LiCa₂AuN₂ (#136) by r2SCAN → elastic stiffness C11 156 GPa, elastic stiffness C12 88.0 GPa, elastic stiffness C13 35.1 GPa, elastic stiffness C33 124 GPa, elastic stiffness C44 32.6 GPa, elastic stiffness C66 86.4 GPa
TlBiP₂S₆ (#4) by r2SCAN → elastic stiffness C46 1.4 GPa